Calculations on an O atom (bonded to 1 In, 2 Ga and 1 Zn; 2.86 Å from the defect) at interstitial H (charge -1; as a hydroxyl; nearest metals Zn at 2.6 Å, Ga at 2.7 Å, In at 2.7 Å, In at 2.7 Å and Zn at 3.1 Å) in In-Ga-Zn oxide (amorphous, 2:1:1 metal atomic ratio) with LAK on r2SCAN geometries (remark: such values missed their lab check; a learned potential made the glass; it may ionize in a larger cell; metals trap two of the electrons, and in HSE06 such forms are almost never as stable as charge +1) yield a quadrupole coupling C_Q of ¹⁷O of -1.40 MHz.

Calculations on an O atom (bonded to 2 Ga and 1 Zn at 1.87 to 2.02 Å) (the higher in coupling of 2 such) in amorphous Ga-Zn-O with Ga:Zn = 2:1 (defect-free, quenched sample 8) with HSE06 on r2SCAN geometries (remark: such values missed their lab check; a learned potential made the glass) yield a quadrupole coupling C_Q of ¹⁷O of 6.40 MHz.